First-principles data

## intermetallic CoSn₄ [Ccce], (1 1 0) surface, 10.9 Å film
r²SCAN results
remark: doubtful
density of states within about 0.2 eV of the Fermi level: 0.623 states/eV per atom

## Ag4CuIn [P4/mmm], (110) surface, 8.4 Å film
r²SCAN+D3(BJ) results
density of states within about 0.2 eV of the Fermi level: 0.345 states/eV per atom

## VRh [P4/mmm], (110) surface, 3.8 Å film
BEEF-vdW results
density of states within about 0.2 eV of the Fermi level: 1.448 states/eV per atom

## intermetallic La₈CuSn₂ [P-1], (0 1 0) surface, 19.3 Å film
GGA-PBEsol results
density of states within about 0.2 eV of the Fermi level: 1.091 states/eV per atom

## intermetallic MnAgZn [P4/nmm], (1 1 0) surface, 5.9 Å film
r²SCAN results
density of states within about 0.2 eV of the Fermi level: 0.516 states/eV per atom

## intermetallic FeCo₃Ni₄ [R3m]
r²SCAN results
density of states within about 0.2 eV of the Fermi level: 0.994 states/eV per atom
spin polarisation near the Fermi level: -73.03 %
largest spin moment on one atom: 2.867 μB

## LaAu2ZnAl2 [P-3m1], (11-20) surface, 8.8 Å film
HSE results
remark: doubtful
density of states within about 0.2 eV of the Fermi level: 0.451 states/eV per atom

## L12 Pt₃Sn [Pm-3m], (1 1 1) surface, 4.6 Å film
r²SCAN results
density of states within about 0.2 eV of the Fermi level: 1.002 states/eV per atom

## vanadium metal (V) [Fd-3m], (0 0 1) surface, 4.6 Å film
TM results
density of states within about 0.2 eV of the Fermi level: 1.463 states/eV per atom

## intermetallic Fe₄Pt₄Ni [I4/mmm], (1 0 0) surface, 16.1 Å film
GGA-PBEsol results
density of states within about 0.2 eV of the Fermi level: 1.070 states/eV per atom
spin polarisation near the Fermi level: -52.23 %
largest spin moment on one atom: 2.965 μB

## intermetallic TiNb₂V [F-43m], (1 1 0) surface, 4.5 Å film
GGA-PBEsol results
density of states within about 0.2 eV of the Fermi level: 1.498 states/eV per atom
largest spin moment on one atom: 0.000 μB

## dicobalt boride (Co₂B) [I4/mcm], (1 0 0) surface, 4.9 Å film
HISS results
density of states within about 0.2 eV of the Fermi level: 0.080 states/eV per atom
spin polarisation near the Fermi level: 99.94 %
largest spin moment on one atom: 1.784 μB

## scandium zirconium carbide Sc₂Zr₃C₄ [C2/m]
vdW-DF3-opt2 results
density of states within about 0.2 eV of the Fermi level: 0.444 states/eV per atom

## intermetallic AuAg [Pmma], (0 0 1) surface, 10.0 Å film
AM05 results
density of states within about 0.2 eV of the Fermi level: 0.271 states/eV per atom

## intermetallic Ti₅In₄ [I4/mmm]
mBEEF results
density of states within about 0.2 eV of the Fermi level: 0.630 states/eV per atom

## intermetallic V₆Mo [C2/m]
GGA-PBEsol results
density of states within about 0.2 eV of the Fermi level: 1.469 states/eV per atom
shear modulus (Hill average): 45.21 GPa
Young's modulus (Hill average): 126.5 GPa
Poisson's ratio (Hill average): 0.399
longitudinal speed of sound in a polycrystal: 6.112 km/s
transverse speed of sound in a polycrystal: 2.509 km/s

## intermetallic NbSn₂ [I4/mmm]
DFT-LDA results
density of states within about 0.2 eV of the Fermi level: 0.395 states/eV per atom
mean Fermi velocity: 5.726 10⁵ m/s

## intermetallic MgPtPdAl [F-43m], (1 1 0) surface, 13.1 Å film
optB88-vdW results
density of states within about 0.2 eV of the Fermi level: 0.411 states/eV per atom

## IrB, (11-20) film, about 14 Å thick, with Ru for the outermost Ir
r²SCAN results
density of states within about 0.2 eV of the Fermi level: 0.405 states/eV per atom

## BaGa3Al [I4mm], (100) surface, 11.4 Å film
rev-vdW-DF2 results
remark: doubtful
density of states within about 0.2 eV of the Fermi level: 0.494 states/eV per atom

## Co2NiCu3 [P3m1], (11-20) surface, 4.9 Å film
HSE results
density of states within about 0.2 eV of the Fermi level: 0.262 states/eV per atom
largest spin moment on one atom: 2.190 μB

## intermetallic CaNi₄Sn₆ [I-42m], (0 0 1) surface, 9.4 Å film
SOGGA results
density of states within about 0.2 eV of the Fermi level: 0.524 states/eV per atom

## calcium indium nitride CaInN [P4/nmm]
r²SCAN+D3(BJ) results
density of states within about 0.2 eV of the Fermi level: 0.115 states/eV per atom

## Y2PdGa [Fm-3m], (110) surface, 7.4 Å film
r²SCAN results
density of states within about 0.2 eV of the Fermi level: 0.701 states/eV per atom

## intermetallic Ir₃Rh [Pm-3m]
HSE results
density of states within about 0.2 eV of the Fermi level: 0.820 states/eV per atom

## intermetallic NiCuIn₄ [P4/mmm], (1 0 1) surface, 3.6 Å film
r²SCAN results
density of states within about 0.2 eV of the Fermi level: 0.514 states/eV per atom

## strontium antimonide SrSb₂ [P2₁/m], (0 1 0) surface, 6.5 Å film
GGA-PBEsol results
remark: doubtful
density of states within about 0.2 eV of the Fermi level: 0.348 states/eV per atom

## intermetallic Ca₃PtAl₃Sn₂, (10-10)-oriented film, about 12 Å thick (on the ordered crystal's own axes), with Mg for the outermost Ca
mBEEF results
density of states within about 0.2 eV of the Fermi level: 0.357 states/eV per atom

## rhodium cobalt selenide Rh₂CoSe₆ [C2/m], (1 0 0) surface, 9.1 Å film
GGA-PBEsol results
density of states within about 0.2 eV of the Fermi level: 0.655 states/eV per atom

## Ba1 Si1 Sn1 Sr1 Zn2 [P3m1], (11-20) surface, 6.7 Å film
r²SCAN+SOC results
density of states within about 0.2 eV of the Fermi level: 0.416 states/eV per atom

## rocksalt plutonium telluride, (1 1 0) surface, 6.5 Å film
GGA-PBEsol results
density of states within about 0.2 eV of the Fermi level: 4.501 states/eV per atom
spin polarisation near the Fermi level: 98.69 %
largest spin moment on one atom: 5.391 μB

## intermetallic PdHg [P2₁3]
HSE12 results
density of states within about 0.2 eV of the Fermi level: 0.309 states/eV per atom